{"compound": "Co2AgPd", "space_group": "P-6m2", "system": "1 + 1 superlattice", "method": "DFT-PBEsol", "density of states within about 0.4 eV of the Fermi energy [states/eV per atom]": 1.132, "spin polarisation near the Fermi level [%]": -72.73, "largest local spin magnetic moment μ_spin [Bohr magnetons]": 1.914}
{"compound": "ordered Ta0.5Nb0.5SeTe", "space_group": "P3m1", "method": "rVV10", "remark": "doubtful: the average over energy may be far from the value at the Fermi level itself, and can even change the other way", "density of states within about 0.4 eV of the Fermi energy [states/eV per atom]": 0.733}